DFT results

- C3H5NTe2 (P-1), at 2 GPa: rVV10 cell volume per atom 13 Å3/atom